Computed values

SevenNet-l3i5 (machine-learned potential) gives dicesium hexachloroiridate (No. 225) an atomic volume of 32.3 Å³ per atom.

DFT-LDA gives L21 Co2FeSi (remark: doubtful) an average DOS within approximately ±0.2 eV of the Fermi level of 1.256 states/eV per atom.